Calculated properties

formula & symmetry & functional & density of states within about 0.2 eV of the Fermi level [states/eV per atom] \\
\hline
TiPdAl & P6_3/mmc & WC & 0.749 \\